| formula | space group | method | density of states within about 0.2 eV of the Fermi level [states/eV per atom] | mean Fermi velocity [10⁵ m/s] | shear modulus (Hill average) [GPa] | Young's modulus (Hill average) [GPa] | elastic constant C11 [GPa] | elastic constant C12 [GPa] |
|---|---|---|---|---|---|---|---|---|
| gamma-vanadium dihydride | Fm-3m, no. 225 | PBEsol | 0.458 | 3.475 | 96.72 | 248.2 | 311.2 | 130.4 |